Simulation summary

Task: estimate the HSE06 result for VLiI2F in P2/m.
Answer: largest spin moment on one atom 2.143 μB

Task: estimate the r2SCAN result for Na5V2O6 in P-31m.
Answer: largest spin moment on one atom 1.320 μB

Task: estimate the r2SCAN result for CrSnNbO6 in R3.
Answer: largest spin moment on one atom 1.140 μB

Task: estimate the PBE result for AgCrTe2 in R3m.
Answer: largest spin moment on one atom 3.040 μB